First-principles data

Within r²SCAN, NiC2N2 (C2/m) is found to have a magnetic moment of 0.00 μB/atom.
Within r²SCAN, RbLiFe2O4 (Pma2) is found to have a magnetic moment of 0.00 μB/atom.
Within PBE, lead orthosilicate (P-421m) is found to have a magnetic moment of 0.00 μB/atom.
Within PBE, Li2SnF6 (Immm) is found to have a magnetic moment of 0.00 μB/atom.
calcite CaCO3 (R-3c) was studied in PBE, where its magnetic moment equals 0.00 μB/atom.
Pd2Mn3F10 (P21/c) was studied in r2SCAN+U, where its magnetic moment equals 0.00 μB/atom.
Eu2CaTe3 (P-3m1) was studied in r²SCAN (remark: the magnetic order is undecided), where its magnetic moment equals 2.33 μB/atom.
Within r2SCAN+U, AuCoCs2F6 (I4/mmm) (remark: the magnetic order is undecided) is found to have a magnetic moment of 0.00 μB/atom.